Simulation summary

## gaseous PHBr, name: bromohydridophosphorus
G0W0@ωB97X-D3(BJ)//ωB97X-D3(BJ) results
remark: not checked against measurements
electron binding energy of occupied level 1, numbered downward from the highest with degenerate levels taken together: 9.2 eV
electron binding energy of occupied level 2, numbered downward from the highest with degenerate levels taken together: 10.4 eV
electron binding energy of occupied level 3, numbered downward from the highest with degenerate levels taken together: 10.7 eV
electron binding energy of occupied level 4, numbered downward from the highest with degenerate levels taken together: 11.4 eV
electron binding energy of occupied level 5, numbered downward from the highest with degenerate levels taken together: 12.2 eV
electron binding energy of occupied level 6, numbered downward from the highest with degenerate levels taken together: 12.4 eV

## niobium trialuminide (NbAl$_3$) in I4/mmm, tetragonal, Ru$_{Nb}$
r2SCAN results
q$_{Bader}$(Ru): -2.50 e
magnetic moment on the Ru atom: 0 Bohr magnetons
Ω$_{rel}$: -5.6 Å³
d$_{min}$(Ru-Al): 2.64 Å

## amorphous 2:2:1 indium-gallium-zinc oxide, O atom (neighbours Ga at 1.85 Å (which has 4 O), Ga at 1.91 Å (5 O), In at 2.27 Å (6 O)), defect-free, quenched sample 5, 1 eV broadening, energy scale calibrated to ZnO's measured peak
r2SCAN with a full core hole results
remark: not checked against measurements; a learned potential made the glass
O K-edge absorption cross section at the 1st of 4 peaks: 1.41 Mb
peak absorption cross section at the oxygen K edge (2nd peak out of 4): 0.88 Mb
σ$_{abs}$ at the 3rd of 4 O K-edge peaks: 0.54 Mb
oxygen K-edge X-ray absorption cross section at peak 4 of 4: 0.37 Mb

## a single Sn adatom on bare wurtzite ZnO(10-10)
transition-state theory on PBEsol with r2SCAN+rVV10's prefactor results
remark: the same calculation in r2SCAN+rVV10 missed its lab check on barriers; the adatom is metastable, as it's lower once it enters or rearranges the surface; assumes that the spin changes freely along the path
k$_{hop}$,2 per path, second-easiest direction (T = 25 °C): 1.4e-12 s⁻¹
k$_{hop}$,2 per path, second-easiest direction (T = 100 °C): 1.5e-07 s⁻¹
k$_{hop}$,2 per path, second-easiest direction (T = 250 °C): 0.076 s⁻¹
k$_{hop}$,2 per path, second-easiest direction (T = 400 °C): 110 s⁻¹

## YF$_3$(010) facet, reaction YI3* → Y vacancy + YI3(g) at a top Y atom (originally bonded to 8 F), 1.66 nm² cell
ωB97M-V//r2SCAN+rVV10 results
remark: not checked against measurements
energy cost of releasing the etch product from the surface into the gas phase: 6.55 eV

## gaseous GaCp, name: (cyclopentadienyl)gallium
G0W0@ωB97X-D3(BJ)//ωB97X-D3(BJ) results
remark: not checked against measurements
electron binding energy of occupied level 8, numbered downward from the highest with degenerate levels taken together: 22.4 eV
electron binding energy of occupied level 9, numbered downward from the highest with degenerate levels taken together: 25.3 eV
electron binding energy of occupied level 10, numbered downward from the highest with degenerate levels taken together: 27.0 eV

## germanium-I, Co$_{i}$, at the measured lattice, charge +1, spin 1, about Td symmetry, nucleus: Ge with 4 Ge at 2.45 to 2.49 Å and 1 Co at 2.53 Å, 2.53 Å from the atom with the most spin, mean of 4 alike
DD-PBE0 on HSE06 geometries results
local spin population from Voronoi analysis: 0.026 electrons

## wurtzite GaN in P63mc, Mn on Ga's site next to interstitial H, net spin 4 μB at charge +1 and 5 μB at charge 0
r2SCAN results
remark: such barriers missed their lab check, and real ones can be far lower
classical electron capture barrier at charge +1 from the configuration coordinate diagram: 0.24 eV
Marcus barrier for electron capture in charge state +1: 0.26 eV
activation barrier for capture of a hole at charge 0, Marcus model: 0.04 eV

## MgZnSe2 in P-4m2, interstitial Mo, an ordered alloy
HSE06 results
remark: a lower state may be missing; this method missed its lab check
maximum stable charge state: 3 e

## GaEt3 adsorbed on amorphous HfO2 with 6.7 F per nm², coverage 0.84 per nm², intact
r2SCAN+rVV10 results
remark: one small patch, and a learned potential made the glass; the surface is metastable, as it has a lower form
total Bader charge summed over the adsorbate atoms, net of nuclear charge: 0.03 e
adsorbate-induced shift of the vacuum level: -0.25 eV

## H$_2$_ads → 2 H_ads on Ir(111) (PF$_3$ precoverage = 2.9 nm⁻²), 1.03 nm² cell
rev-vdW-DF2 results
remark: not checked against measurements
Δ$_r$E for separately adsorbed species: -0.84 eV

## atomic fluorine incorporated interstitially just below the Si-terminated (011) facet of IrSi, axes b < a < c, the most weakly bound atom of an adsorbed layer of 5.1 F atoms/nm² (4 per cell), with the others left on the surface, most stable site 2.15 to 4.3 Å deep
rev-vdW-DF2 results
remark: a whole plane shifted sideways, so it may depend on the slab's size
ν$_{min}$(F) (lowest of 3 modes, fixed host): 235 1/cm
F local vibrational mode (LVM) frequency, middle of three, host frozen: 356 1/cm
highest of three vibrational eigenfrequencies with only the F atom free to move: 473 1/cm